Task: estimate the HSE06 hybrid DFT result for threefold F beside two Sc in HfO2, 2.3 nm on 1 nm of SiO2 with a dipole of +0.2 V.
Answer: binding energy 0.874 eV